Formula, System, Functional, Remark, "N_i migration barrier, [-101] direction [eV]", "N_i migration barrier, [1-21] direction [eV]"
N diffusion along the coincidence interface between Cu (111) and Ru (0001), "matched at 13:12 surface cells, rotated by 16.1°, Ru strained by -2.7% and -2.7%", GGA-PBEsol, the same calculation in r2SCAN missed its lab check; an idealized interface, 1.24, 1.24